Computed values

crystal	symmetry	system	method	remark	substitution energy E_sub [eV]
Ba2Rh3IrSn4	No. 115	Cd(Sn) center (site 2 of 3), on 1 of 16 sublattice sites	hybrid DFT (HSE06)	-	0.69
AlB2-type MgB2	No. 191	Ni(Mg) center, on 1 of 8 sublattice sites	hybrid DFT (HSE06)	doubtful: it includes the strain energy of another functional's geometry	0.68
Cd2Zn4STe5	P1	Al substituting for Zn (site 2 of 4), 1 in 8	PET-OMAD-S (machine-learned potential)	-	0.39
Ru2NiCuAl4	No. 8	Co(Ni) center, on 1 of 4 sublattice sites	hybrid DFT (HSE06)	doubtful: it includes the strain energy of another functional's geometry	0.70
Sc2Ni6B	No. 225	Al(B) center, on 1 of 4 sublattice sites	hybrid DFT (HSE06)	-	1.18
ordered Mg0.5Zn0.5Se0.5Te0.5	No. 160	As(Se) center, on 1 of 7 sublattice sites	DFT (r2SCAN)	-	2.73
Ca2WO5	No. 5	Ag(Ca) center, on 1 of 8 sublattice sites	DFT (r2SCAN)	-	7.47
B2 RuSi	-	Li(Ru) center, on 1 of 16 sublattice sites	PET-OMAD-S (machine-learned potential)	-	1.50
Sn3Ge8Si	No. 156	Ga(Si) center, on 1 of 4 sublattice sites	MACE-MPA-0 (machine-learned potential)	-	-0.22
Ti2AlC MAX phase	P63/mmc	V substituting for Al, 1 in 8	hybrid DFT (HSE06)	doubtful	1.52
stannite Cu2CdSnS4	No. 121	Te(Cu) center, on 1 of 8 sublattice sites	DFT (LDA)	doubtful: it includes the strain energy of another functional's geometry	2.48
CaH2PbO2Br2	No. 8	S(O) center (3-fold site), on 1 of 8 sublattice sites	DFT (r2SCAN)	-	2.98
GeSiCSn	No. 26	P(Si) center, on 1 of 8 sublattice sites	DFT (PBEsol)	-	0.66
CaScAsO	No. 51	S(O) center, on 1 of 8 sublattice sites	AM05	doubtful: it includes the strain energy of another functional's geometry	3.61
In2HfSiO7	Cm	Ge substituting for In, 1 in 6	hybrid DFT (HSE06)	doubtful: it includes the strain energy of another functional's geometry	2.29
Sc3CoIn	No. 194	Rh(Co) center, on 1 of 6 sublattice sites	SCAN+rVV10	doubtful: it includes the strain energy of another functional's geometry	-1.08
Ge2BiInTe5	No. 156	Pb(In) center, on 1 of 4 sublattice sites	rVV10	-	-0.06
AgInSe2	R-3m	Pt substituting for In, 1 in 7	MS-B86bl	doubtful: it includes the strain energy of another functional's geometry	0.34
Ta2PdSe6	C2/m	S substituting for Se (site 2 of 3), 1 in 18	r²SCAN+D3(BJ)	-	-0.42
HfZr5In6	Immm	Nb substituting for Zr (site 3 of 3), 1 in 15	hybrid DFT (HSE06)	doubtful: it includes the strain energy of another functional's geometry	0.72
ZrSnS2Te2	P3m1	In substituting for Sn (next to 6 S), 1 in 8	DFT (LDA)	doubtful: it includes the strain energy of another functional's geometry	-0.37
ordered Ga0.6Al0.4P0.6Sb0.4	No. 160	Se(Sb) center (next to 4 Ga), on 1 of 8 sublattice sites	PET-OMat-S (machine-learned potential)	-	-0.78
Cr3C2	No. 63	substitutional vanadium impurity at the chromium site (site 1 of 2), on 1 of 18 sublattice sites	AM05	doubtful: it includes the strain energy of another functional's geometry	-0.54
Sr2CdO3	No. 44	Zn(Cd) center, on 1 of 5 sublattice sites	hybrid DFT (HSE06)	doubtful: it includes the strain energy of another functional's geometry	-0.49